DFT results

SOGGA gives Ba₃CaMg in Cmcm, No. 63 a DOS within ~0.4 eV of E_F of 1.433 states/eV per atom. optPBE-vdW predicts that Co₇Pd₂Ni in P3m1, No. 156 has a DOS within ~0.4 eV of E_F of 1.049 states/eV per atom, a spin polarization near the Fermi level of -65.66 % and a largest atomic spin magnetic moment of 1.787 Bohr magnetons. r2SCAN+rVV10 gives a neutral vacancy on the Ga sublattice (next to 2 Ag, 8 Ga and 2 Sn) in AgGa₆Sn in P4/mmm, No. 123 (32-atom cell) a DOS within ~0.4 eV of E_F of 0.395 states/eV per atom. HSE06 hybrid DFT predicts that Cd substituting for Zn (4-fold site) in LaZn3In in C2/m (1 in 18) has a DOS within ~0.4 eV of E_F of 0.376 states/eV per atom.